Simulation summary

InGaZnO4 in a low-density amorphous state at 5.24 g/cm³, O atom (of a hydroxyl; neighbours Zn at 1.97 Å (which has 4 O), Zn at 2.17 Å (4 O), In at 2.20 Å (5 O); H at 0.970 Å; 0.97 Å from the defect) at interstitial H (charge +1; as a hydroxyl; nearest metals Zn at 2.4 Å, In at 2.6 Å, Zn at 2.6 Å, Zn at 2.8 Å and In at 2.9 Å); DFT (r2SCAN) (remark: such values missed their lab check; a learned potential made the glass); quadrupole coupling C_Q of ¹⁷O: -6.39 MHz; field-gradient asymmetry η: 0.47